Calculated properties

| Crystal | Space group | Functional | Result |
|---|---|---|---|
| YHgPb2 | P4/mmm | r2SCAN | average QTAIM charge of Y 1.59 e; average QTAIM charge of Hg -0.66 e; average QTAIM charge of Pb -0.46 e |
| BaPt3Ga2 | P6/mmm | r2SCAN | σ_abs/V for a small spherical nanoparticle in water at λ = 400–700 nm 25 μm²/μm³; σ_abs/V for a small spherical nanoparticle in water at λ = 700–1350 nm 3.9 μm²/μm³ |
| Sr2AgPbCl8 | P-1 | r2SCAN+rVV10 | hole mass 8° off [1−10] 15 mₑ; hole mass 12° off [10−1] 26 mₑ |
| Pd8Cu2In | C2/m | r2SCAN | magnitude of the In quadrupole coupling constant 38.9 MHz; highest-frequency In NQR line 6.38 MHz |
| Zr4CoSi | I422 | r2SCAN | magnitude of the Co quadrupole coupling constant 16.6 MHz; highest-frequency Co NQR line 3.55 MHz; Vzz at the Si nucleus 2.68 ×10²¹ V/m²; EFG asymmetry parameter η at the Si site 0.01 |
| Sr2Pt12Ge7 | P-6 | r2SCAN | N(EF) 0.37 per eV per atom |
| AmCl3·6H2O | P2/c | r2SCAN+rVV10 | E_hull 0.0 meV/atom; cohesive energy per atom 3.69 eV/atom; density 3.12 g/cm^3; formation energy per atom including spin-orbit coupling -1.343 eV/atom |
| La3Os | Pnma | r2SCAN | La 5d orbital occupancy per atom 2.2; DOS-weighted average of E − EF over occupied La 5d states -1.61 eV; La 4f orbital occupancy per atom 0.2; DOS-weighted average of E − EF over occupied La 4f states -1.59 eV; Os 5d orbital occupancy per atom 7.0; DOS-weighted average of E − EF over occupied Os 5d states -2.11 eV |